r2SCAN run on orthorhombic Zn2Ag3Sr (space group Cmcm) finished: formation energy = -0.21 eV/atom
r2SCAN run on trigonal NiCm6Si2S14 (space group P3) finished: formation energy = -1.76 eV/atom